Calculated properties

r²SCAN+rVV10//rev-vdW-DF2 predicts that atomic H adsorbed on Si-terminated tetragonal MoSi2(112) precovered with 2.4 (CH3)3CN per nm² (1.65 nm² cell) (remark: the same calculation in rev-vdW-DF2 missed its lab check on clean surfaces) has a H2(g)-referenced formation energy of -0.72 eV. CCSD(T)//ωB97X-D3(BJ) gives Al(C2H5)2(NH2) + NH3 → Al(C2H5)(NH2)2 + C2H6 (gas-phase protonolysis) (remark: the same calculation in ωB97M-V missed its lab check on activation energies) an enthalpy barrier at 298 K with respect to the free reactants on the singlet potential energy surface of 35.9 kJ/mol. HSE06 on r²SCAN geometries predicts that an O atom (bonded to 3 In; 3.92 Å from the defect) at an O vacancy holding one H (charge +1; as H on metal; the missing O was bonded to 4 In; nearest metals In at 2.1 Å, In at 2.3 Å, In at 2.5 Å, In at 2.6 Å and Ga at 3.3 Å) in amorphous indium gallium zinc oxide with an atomic ratio of In:Ga:Zn = 4:1:1 (remark: such values missed their lab check; a learned potential made the glass) has a NQCC C_Q for ¹⁷O of 4.35 MHz. PBEsol ΔSCF on r²SCAN+rVV10 geometries predicts that an N atom (in C12H29N3Ta; bonded to 2 C and Ta; one of 2 alike) of the adsorbed product of the step O-H* + Ta(NtBu)(NEt2)3 → O-Ta(NtBu)(NEt2)2* + HNEt2 on La2O3(0001) (hexagonal, hydroxylated, 10.0 OH/nm²) (adsorption density 0.83 nm⁻²) (remark: not checked against measurements; one of several forms of this termination; the surface is metastable, as it has a lower form; the product may have lower forms; a little less sure, as it converged slowly) has a N 1s core-level shift relative to N bonded to 2 C and Ta in gas-phase Ta(NtBu)(NEt2)3 of -1.59 eV. transition-state theory on HSE06-D3(BJ)//r²SCAN+rVV10 with a ωB97M-V cluster correction predicts that the etch step (*C)2(*CH)CH + H2O(g) → (*C)(*CH)CH(OH) + *CH (H2O breaking the C-C back bond) on diamond(100)-(2×1):H, one H per dimer carbon atom (A_cell = 1.01 nm²) (remark: r2SCAN+rVV10 missed its lab check on barriers) has a log10(r/s⁻¹) for barrier crossing per vacant site from the gas at 1 Torr and 25 °C of -90.1, a log10(r/s⁻¹) for barrier crossing per vacant site from the gas at 1 Torr and 250 °C of -50.1, a log10(r/s⁻¹) for barrier crossing per vacant site from the gas at 1 Torr and 600 °C of -28.6 and a decadic logarithm of the barrier-crossing rate constant in s⁻¹ from the adsorbed state at 25 °C of -83.8. r²SCAN ΔSCF gives the Al_Si–P_Si pair in Hf1 O4 Si1 (space group I41/amd, No. 141) (charge 0, atom: P with 4 O at 1.54 to 1.55 Å, part of the defect) (remark: such values missed their lab check, which had only other elements) a P 2p XPS chemical shift vs. P on the Si site (q = +1) of -0.30 eV, a P 2p initial-state CLS vs. P_Si (q = +1) of -0.30 eV and a final-state contribution to the P 2p core-level shift relative to P on the Si site in charge state +1 of 0.00 eV. RPBE//r²SCAN+rVV10 predicts that the etch step CF3I(g) → CF3 (on 1 O) + I (on 1 Al), with the surface's O-Al and O-Al formed (CF3I breaking its C-I bond) on bare α-Al2O3(0001) (1.37 nm² cell) (remark: not checked against measurements) has a reactant adsorption energy (negative if bound) of -0.03 eV and a reaction energy ΔEr (product relative to isolated reactants) of -0.44 eV. DFT (r2SCAN) gives the N_Ge–O_i pair in α-Ge (at the measured lattice, charge -1, C1 symmetry, local vibrational mode: the highest of 4, an asymmetric Ge-O-Ge stretch) a proportion of the vibrational mode's kinetic energy localised on the oxygen of the defect of 0.90, a squared amplitude of the normalized mass-weighted eigenvector on a Ge atom 1.76 Å from the defect O of 0.05, a squared amplitude of the normalized mass-weighted eigenvector on a Ge atom 1.80 Å from the defect O of 0.03, a proportion of the vibrational mode's kinetic energy localised on the nitrogen of the defect of 0.02 and a tilt of the defect O atom's oscillation direction away from ⟨111⟩ of 3 deg. HSE06-D3(BJ)//r²SCAN+rVV10 predicts that the etch step (*Ge)2(*SiH)Ge• + XeF2(g) → (*Ge)2(*SiH)GeF + XeF(g) (the dangling bond taking F from XeF2) on H-covered Si0.5Ge0.5(100) surface (2×1, 1 H on each dimer atom) (A_cell = 1.22 nm²) (remark: not checked against measurements; one random arrangement of the alloy; other bonds change too) has a reaction energy before product desorption (relative to isolated reactants) of -5.50 eV. r²SCAN on r²SCAN+rVV10 geometries gives an O atom (bonded to C; O-C 1.14 Å; one of 2 alike) of intact adsorbed dicobalt hexacarbonyl tert-butylacetylene on bare Ir(111) slab (adsorption density 0.63 nm⁻²) (remark: partly dissociated, with a bond stretched by over 18%; at best metastable, as a reacted form is lower; a charge-transfer final state, so the main line may lie higher) a QTAIM charge of O in the presence of the core hole, including the hole's charge of -0.70 e and an increase in the adsorbate's Bader electron population with the core hole (an overestimate of the charge transfer) of 0.90. RPBE//rev-vdW-DF2 predicts that the reaction Co(Me-amd)2* → Co(CH3NC(CH3)NCH2)(Me-amd)* + H* on Co/Si-terminated CoSi(100) precovered with 10.2 H per nm² (1.56 nm² cell, Me-amd: N,N'-dimethylacetamidinate) (remark: the barrier may be far too high, as the path may not begin at the reactant's lowest pose; the clean surface was searched harder than the layer; it binds differently on the clean surface) has a ΔETS relative to the clean surface (gas-phase reference for both) of 3.07 eV. r²SCAN+rVV10 gives the removal of one surface atom as AsCl3(g) on bare GaAs(110) following chlorine adsorption, 13.3 × 10¹⁴ cm⁻² Cl added (1.35 nm² slab cell) (remark: not checked against measurements; a rebuilt layer, which a real surface needn't reach; an upper bound) an energy of removal at the most favourable site found, using surface ligands where any are needed of 3.08 eV.